* ordered In0.125Ga0.875P0.625As0.375 in Pm, #6, nitrogen dopant on a phosphorus site (site 1 of 5), sublattice concentration 1/10: PBEsol ΔE_sub 1.3 eV
* kagome V3KSb5, gallium dopant on an antimony site (6-fold site), sublattice concentration 1/15: PET-MAD-S 1.6 (machine-learned potential) ΔE_sub -0.2 eV